DFT results

## gaseous MoCl(NCMe)2⁻, singlet, anion of: bis(acetonitrile)chloromolybdenum
ωB97X-D3(BJ) results
Hirshfeld charge q(Mo): 0.43 e
Hirshfeld charge q(Cl): -0.38 e
Hirshfeld charge on each acetonitrile ligand: -0.52 e